Calculated properties

Calculations on cyclo[CH2CH2CH2CH2CH2]* → cyclo[CH2CH2CH2CH2CH]* + H* on Ru/Si-terminated CsCl-type RuSi(110) with harmonic transition-state theory on RPBE//rev-vdW-DF2 yield a log10 of the backward rate constant in s⁻¹ (300 °C, per site at unit coverages) of 8.8 and a log10 of the reaction probability per collision from the gas (300 °C) of -17.1.
Calculations on the conversion of adsorbed TiBr4 and adsorbed SiH3 into adsorbed TiBr3 and adsorbed SiH3Br on Si-terminated C54-TiSi2(111) with harmonic transition-state theory on optB88-vdW//rev-vdW-DF2 (remark: the same calculation in rev-vdW-DF2 missed its lab check on barriers; a pose with a barely broken bond is lower) yield a log10 of the backward rate constant in s⁻¹ (300 °C, per site at unit coverages) of 8.5.
With harmonic transition-state theory on rev-vdW-DF2, we obtain for the reaction H2* → 2 H* on Ru(0001) precovered with 1.9 dmbd per nm² (1.59 nm² cell, dmbd: 2,3-dimethylbutadiene) (remark: this method missed its lab check on clean surfaces' barriers) a log10 of the backward rate constant in s⁻¹ (300 °C, per site at unit coverages) of 6.7 and a log10 of the reaction probability per collision from the gas (300 °C, if the layer doesn't block it) of 0.0.
With harmonic transition-state theory on optB88-vdW//rev-vdW-DF2, we obtain for the reaction Ta(CH3)Br4* + H* → TaBr4* + CH4* on Al-terminated Al3Ta(110) (remark: the same calculation in rev-vdW-DF2 missed its lab check on barriers) a log10 of the backward rate constant in s⁻¹ (300 °C, per site at unit coverages) of -6.5.
Calculations on the reaction HCOOH* → HCOO* + H* on Rh(111) precovered with 1.9 (Cp) per nm² (1.57 nm² cell) with harmonic transition-state theory on optB88-vdW//rev-vdW-DF2 (remark: the same calculation in rev-vdW-DF2 missed its lab check on clean surfaces' barriers) yield a log10 of the backward rate constant in s⁻¹ (300 °C, per site at unit coverages) of 5.6.
With harmonic transition-state theory on rev-vdW-DF2, we obtain for the reaction MoH2Cp2* → MoH2(Cp)* + (Cp)* on Si-terminated tetragonal MoSi2(112) (remark: this method missed its lab check on barriers; the surface itself rearranges; DFT didn't follow the whole path) a log10 of the backward rate constant in s⁻¹ (300 °C, per site at unit coverages) of -8.5.
Calculations on the elementary step *AlH(acac) → *AlH + *acac on the Al/Ir termination of IrAl(110) (acac: acetylacetonate) with harmonic transition-state theory on rev-vdW-DF2 (remark: this method missed its lab check on barriers; the saddle has no imaginary mode on a rigid slab; the surface itself rearranges; the barrier may be far too high, as the path may not begin at the reactant's lowest pose) yield a log10 of the backward rate constant in s⁻¹ (300 °C, per site at unit coverages) of 7.7.
With harmonic transition-state theory on r²SCAN+rVV10//rev-vdW-DF2, we obtain for MoF5* → MoF4* + F* on Mo(110) precovered with 23.2 B/nm² (in-plane cell area 1.12 nm²) (remark: the same calculation in rev-vdW-DF2 missed its lab check on clean surfaces' barriers; an adsorbed state may be short-lived; a ligand has nearly left the adsorbed molecule; the saddle has no imaginary mode on a rigid slab) a log10 of the backward rate constant in s⁻¹ (300 °C, per site at unit coverages) of -0.5.
Calculations on the ligand detachment step on RuAl(100) with Al termination (Ru(CH3C(CH2)CH3)Cl3* → RuCl3* + CH3C(CH2)CH3*) with harmonic transition-state theory on RPBE//rev-vdW-DF2 (remark: a bond is so stretched that an adsorbate may be little more than its pieces; only an estimate, as no saddle converged) yield a log10 of the backward rate constant in s⁻¹ (300 °C, per site at unit coverages) of 11.3.
With harmonic transition-state theory on r²SCAN+rVV10//rev-vdW-DF2, we obtain for the reaction AlFI2* → AlFI* + I* on Al/Ni-terminated NiAl(110) (remark: the same calculation in rev-vdW-DF2 missed its lab check on barriers) a log10 of the backward rate constant in s⁻¹ (300 °C, per site at unit coverages) of 9.8 and a log10 of the reaction probability per collision from the gas (300 °C) of 0.0.
Calculations on the reaction CH2C* → CH2* + C* on Si-terminated HfSi(210) (axes b < c < a) with harmonic transition-state theory on optB88-vdW//rev-vdW-DF2 (remark: the same calculation in rev-vdW-DF2 missed its lab check on barriers; the surface itself rearranges) yield a log10 of the backward rate constant in s⁻¹ (300 °C, per site at unit coverages) of 1.5.
Calculations on the reaction Mo(NH2)Cl* → Mo(NH2)* + Cl* on Mo/N-terminated β-Mo2N(001) with harmonic transition-state theory on optB88-vdW//rev-vdW-DF2 (remark: the same calculation in rev-vdW-DF2 missed its lab check on barriers) yield a log10 of the backward rate constant in s⁻¹ (300 °C, per site at unit coverages) of 12.1.
With harmonic transition-state theory on RPBE//rev-vdW-DF2, we obtain for the reaction SiHCl3* → SiCl3* + H* on Si-terminated Mo3Si(110) (remark: the saddle is mainly another motion than the bond's breaking) a log10 of the backward rate constant in s⁻¹ (300 °C, per site at unit coverages) of 7.2 and a log10 of the reaction probability per collision from the gas (300 °C) of -6.8.
With harmonic transition-state theory on RPBE//rev-vdW-DF2, we obtain for the surface reaction TiBr4* + AlCl3* → AlBrCl3* + TiBr3* on the Al-terminated γ-TiAl(110) surface (remark: may include the slab's own magnetism; close to its periodic image, so may depend on the cell's size; further bonds break past the saddle) a log10 of the backward rate constant in s⁻¹ (300 °C, per site at unit coverages) of 6.8.
Calculations on CH4* dissociation to CH3* + H* on the HfN(100) surface exposing both Hf and N with harmonic transition-state theory on RPBE//rev-vdW-DF2 (remark: the program warned about an electronic state) yield a log10 of the backward rate constant in s⁻¹ (300 °C, per site at unit coverages) of -3.0.
Calculations on the reaction Cu(CH3)* → Cu* + CH3* on Al-terminated θ-CuAl2(001) with harmonic transition-state theory on optB88-vdW//rev-vdW-DF2 (remark: the same calculation in rev-vdW-DF2 missed its lab check on barriers; the surface itself rearranges; the saddle has no imaginary mode on a rigid slab) yield a log10 of the backward rate constant in s⁻¹ (300 °C, per site at unit coverages) of 8.1.